Simulation summary

| Formula | Space group | System | Method | Remark | Formation energy [eV/atom] | measured |
|---|---|---|---|---|---|---|
| CsPbBr2I | Amm2 | - | PBE | doubtful: it includes the strain energy of another functional's geometry | -1.34 | - |
| trigonal VTaN2 | P-3m1 | - | MACE-MPA-0 (machine-learned potential) | - | -0.92 | - |
| hexagonal HfN | P6_3/mmc | - | PET-MAD-S 1.6 (machine-learned potential) | - | -1.55 | HfN (B1, Fm-3m): formation enthalpy = -88.2 kcal/mol (298 K) |
| HfTiTe6 | - | sheet | PBE | doubtful: it includes the strain energy of another functional's geometry | -0.54 | - |
| orthorhombic NaTiNi2F10 | Fdd2 | - | PBE+U | - | -2.79 | - |
| FeNi3AgAl3 | P4mm | - | SCAN | doubtful: it includes the strain energy of another functional's geometry | -0.39 | - |
| hexagonal KCuI3 | P6_3/mmc | - | SevenNet-l3i5 (machine-learned potential) | - | -0.71 | - |
| orthorhombic FeCo2Pt | Pmmm | - | AM05 | doubtful: it includes the strain energy of another functional's geometry | -0.02 | - |
| tetragonal Cs2SnPbI6 | P4/mmm | - | PBE | doubtful: it includes the strain energy of another functional's geometry | -1.10 | - |
| tetragonal KScZr2O6 | I-42m | - | MACE-MPA-0 (machine-learned potential) | - | -3.14 | - |
| orthorhombic PtAgCuAl | Pmmm | - | PET-OMat-S (machine-learned potential) | - | -0.37 | - |
| CoNi4Si10 | I4/m | - | PBEsol | - | -0.50 | - |